{"compound": "tetragonal (P42/nmc) Hf0.5Zr0.5O2 with Al on 6.25% of the cation sites, Ti on 3.12% of the cation sites and compensating vacancies on 1.56% of the O sites", "system": "stress-free, one quasi-random Zr15Hf14Al2TiO63 cell", "method": "HSE", "remark": "not checked against measurements; the tetragonal cell is distorted, and is tetragonal only on average", "min(apc, bpc, cpc) [Å]": 5.055, "length of the middle pseudocubic axis [Å]": 5.062, "longest edge of the pseudocubic cell [Å]": 5.206}
{"compound": "Nb_Pd in free-standing monolayer penta-PdSe2", "method": "rev-vdW-DF2", "stable charge state at midgap Fermi level [e]": 0.00}
{"compound": "α-Al2O3", "space_group": "R-3c", "system": "tantalum substitutional on aluminum, charge +1, spin 1/2, about C1 symmetry, nucleus: Ta with 6 O at 1.91 to 2.09 Å, part of the defect and with the most spin", "method": "HSE", "remark": "transition-metal guests' couplings missed their lab check; much of the isotropic part may be the PAW potential's error; the PAW potential made test molecules' isotropic parts too large; the orbital term is left out, and may be large; the isotropic part lacks core polarization; in a test radical the isotropic part was over 25% off the all-electron value", "principal ¹⁸¹Ta HFCC (lowest in magnitude) [MHz]": -385, "intermediate-magnitude principal value of the ¹⁸¹Ta hyperfine coupling tensor [MHz]": -414, "principal ¹⁸¹Ta hyperfine coupling constant (largest in magnitude) [MHz]": -658}
{"compound": "monoclinic (P21/c) HfO2 with Al on 9.38% of the cation sites and P on 9.38% of the cation sites", "system": "stress-free, one quasi-random Hf26Al3P3O64 cell", "method": "HSE", "remark": "not checked against measurements", "calculated bandgap (counting any defect levels) [eV]": 5.63}
{"compound": "O_i point defect near the interface of a-ZrO2 on a-Al2O3", "system": "2.7 Å into the amorphous Al2O3 from interface 1, bonded to 1 Al + 1 O at charge +2, bonded to 2 Al + 1 Zr at charge -2", "method": "HSE", "remark": "one site in one model; a metastable level; this method missed its lab check", "trap energy ET − EV for the +2/+1 transition, with respect to the a-ZrO2 valence band [eV]": 1.57, "trap level (+2/+1) below EC of a-ZrO2 [eV]": 3.50, "trap energy ET − EV for the +2/+1 transition, with respect to the a-Al2O3 valence band [eV]": 1.52, "trap level (+2/+1) below EC of a-Al2O3 [eV]": 3.91, "trap energy ET − EV for the +1/0 transition, with respect to the a-ZrO2 valence band [eV]": 1.14, "trap level (+1/0) below EC of a-ZrO2 [eV]": 3.92}
{"compound": "reaction Ru(hfac)2(CO)2(g) + BH3(g) → Ru(s) + BH2OC(CF3)(CHC(CF3)(O))(g) + Hhfac(g) + 2 CO(g)", "system": "Hhfac: hexafluoroacetylacetone (enol), hfac: hexafluoroacetylacetonate", "method": "rev-vdW-DF2", "remark": "this method missed its lab check, putting depositions too far uphill", "ΔE_elec of reaction [eV]": 0.35, "Gibbs free energy of reaction at 200 °C and 1 bar partial pressure of each gas [eV]": -1.35, "Gibbs free energy of reaction at 300 °C and 1 bar partial pressure of each gas [eV]": -1.69, "Gibbs free energy of reaction at 400 °C and 1 bar partial pressure of each gas [eV]": -2.03}
{"compound": "monolayer of WSe2", "system": "one impact of a neutral 25 eV Xe atom, incident along the normal, on a line that passes 0.51 Å from Se at the top and 1.48 Å from W 1.7 Å below the top, slab at 0 K, depths below the host's highest atom, negative above it", "method": "r2SCAN molecular dynamics", "remark": "one trajectory, not a mean", "potential energy change at 1.3 fs [eV]": -0.02, "potential energy change at 11.6 fs [eV]": 0.03, "potential energy change at 22.3 fs [eV]": 0.56, "potential energy change at 33.4 fs [eV]": 3.37, "potential energy change at 46.1 fs [eV]": 10.31, "potential energy change at 49.3 fs [eV]": 11.11}
{"compound": "the reaction Ni(iPr-dad)2(g) + 1/2 Si2Cl6(g) + 7/2 H2(g) → NiSi(s) + 4 CH3CCH(g) + 2 C2H4(g) + 3 HCl(g) + 4 NH3(g)", "system": "iPr-dad: 1,4-diisopropyl-1,4-diazabutadiene", "method": "ωB97M-V with measured sublimation enthalpies and rev-vdW-DF2's formation energy of the solid", "remark": "this method missed its lab check", "ΔHr at 298 K [eV]": 7.78}
{"compound": "the first transition state in the aqueous cleavage of the Ta-O bond of TaO(OH)2-OTaO(OH)2 (a cluster model of Ta2O5) by F⁻", "system": "3 further explicit waters, etchant at 1 mol/L, a path on which the metal first binds the new group; at this point: Ta-F forms", "method": "ωB97M-V/SMD//B3LYP-D4", "bond order (Wiberg) of the Ta–O linkage to the departing fragment": 0.68, "Wiberg index of the developing Ta···F bond": 0.04}
{"compound": "α-cristobalite SiO2(101) with 4.9 single silanols per nm²", "system": "surface O atom (bonded to Si, and to Si of the adsorbate; 0.3 Å below the adsorbate-free surface's top heavy atom) beside the adsorbed product of the step O-Si(OEt)3* → O-SiH(OEt)2* + MeCH=O (earlier: Si(OEt)4 binds at O-H and loses OEt as EtOH), coverage 0.61 per nm²", "method": "HSE06 ΔSCF on r2SCAN+rVV10 geometries", "remark": "its lab check passed, but had no case like this; the product may have lower forms", "O 1s BE (vs. E_vac of the adsorbate-free surface, one-point calibration to experiment) [eV]": 538.11, "XPS chemical shift of O 1s from the substrate component [eV]": 0.16}
{"compound": "bare anatase TiO2(101)", "system": "Cl atom (bonded to Si, and to Ti of the surface; one of 2 alike) of intact adsorbed SiH2Cl2, coverage 0.86 per nm²", "method": "r2SCAN ΔSCF on r2SCAN+rVV10 geometries", "remark": "its lab check passed, but had no case like this; at best metastable, as a reacted form is lower", "Cl 2p3/2 BE (vs. E_vac of the adsorbate-free surface, one-point calibration to experiment) [eV]": 206.03}
{"compound": "gas-phase abstraction Mo((CH3)3CN)2(N(CH3)2)2 + H → Mo((CH3)3CN)2(CH3NCH2)(N(CH3)2) + H2", "method": "PBE0-D3(BJ)//ωB97X-D3(BJ)", "remark": "the same calculation in ωB97M-V missed its lab check on transition metals' reaction enthalpies", "ΔH_rxn at 298 K [kJ mol⁻¹]": -61.3}